Simulation summary

Within HSE, Mo_Al in corundum (Al2O3) (energetically preferred configuration in each charge state) (remark: the supercell may bias an open shell's anisotropy; not checked against measurements) is found to have a ∂E^f/∂ε_biax, (001) plane, tensile ε > 0, q = +1, E_F = VBM of -117 meV/% and a rate of change of formation energy with axial tensile strain, stress applied along [100] only, charge +1, electron chemical potential at the valence band maximum of -41 meV/%.
Cr_Ga in ZnGaInO4 (P2/m) (cation-ordered phase, lowest-total-energy configuration at each defect charge) was studied in r²SCAN (remark: the supercell may bias an open shell's anisotropy; not checked against measurements), where its ∂E^f/∂ε_biax, (001) plane, tensile ε > 0, q = +2, E_F = VBM equals 99 meV/% and its rate of change of formation energy with axial tensile strain, stress applied along [100] only, charge +2, electron chemical potential at the valence band maximum equals 5 meV/%.
Within HSE, C on O's site next to F on O's site in monoclinic HfO2 (P21/c) (in its lowest form at each charge) (remark: the supercell may bias an open shell's anisotropy; not checked against measurements) is found to have a ∂E^f/∂ε_biax, (001) plane, tensile ε > 0, q = +2, E_F = VBM of -63 meV/% and a rate of change of formation energy with axial tensile strain, stress applied along [100] only, charge +2, electron chemical potential at the valence band maximum of 15 meV/%.
The C_Si–Cu_i center in α-quartz SiO2 (energetically preferred configuration in each charge state) was studied in r²SCAN (remark: the supercell may bias an open shell's anisotropy; not checked against measurements), where its formation energy sensitivity to equibiaxial tensile strain in the (001) plane for the defect with charge 0, ∂E_form/∂ε equals -196 meV/%, its minimum ∂E_form/∂ε over orientations, uniaxial tension along [100] with lateral relaxation, charge state 0 equals -96 meV/% and its maximum ∂E_form/∂ε over orientations, uniaxial tension along [100] with lateral relaxation, charge state 0 equals -54 meV/%.
Within r²SCAN, the Li_Ga–H_i center in beta-Ga2O3 (C2/m) (energetically preferred configuration in each charge state) (remark: the supercell may bias an open shell's anisotropy; not checked against measurements) is found to have a ∂E^f/∂ε_biax, (001) plane, tensile ε > 0, q = +1, E_F = VBM of -151 meV/% and a rate of change of formation energy with axial tensile strain, stress applied along [100] only, charge +1, electron chemical potential at the valence band maximum of -98 meV/%.
Interstitial O next to interstitial O in bixbyite In2O3 (Ia-3) (in its lowest form at each charge) was studied in DD-r²SCAN (remark: the supercell may bias an open shell's anisotropy; not checked against measurements), where its lower bound over defect orientations of the formation energy change per unit tensile biaxial strain in the (001) plane, charge +1, Fermi level at VBM equals -221 meV/%, its (dE_f/dε_∥)_max over orientations, (001) biaxial strain, tension positive, q = +1, E_F = E_VBM equals -187 meV/%, its lowest slope of formation energy vs. tensile strain among defect orientations, uniaxial stress along [110], charge +1, Fermi level at the valence band maximum equals -138 meV/% and its max. dE_f/dε over orientations (uniaxial stress ∥ [110], tensile ε > 0, q = +1, E_F = E_VBM) equals -15 meV/%.
Vanadium on the Si site in beta-Si3N4 (energetically preferred configuration in each charge state) was studied in DD-r²SCAN (remark: the supercell may bias an open shell's anisotropy; not checked against measurements), where its ∂E^f/∂ε_biax, (001) plane, tensile ε > 0, q = -1, E_F = VBM equals -179 meV/%, its lowest slope of formation energy vs. tensile strain among defect orientations, uniaxial stress along [100], charge -1, Fermi level at the valence band maximum equals -100 meV/% and its max. dE_f/dε over orientations (uniaxial stress ∥ [100], tensile ε > 0, q = -1, E_F = E_VBM) equals -19 meV/%.
Within r²SCAN, Pd_Zr in monoclinic ZrO2 (P21/c) (energetically preferred configuration in each charge state) (remark: the supercell may bias an open shell's anisotropy; not checked against measurements) is found to have a ∂E^f/∂ε_biax, (001) plane, tensile ε > 0, q = -1, E_F = VBM of -40 meV/% and a rate of change of formation energy with axial tensile strain, stress applied along [100] only, charge -1, electron chemical potential at the valence band maximum of -68 meV/%.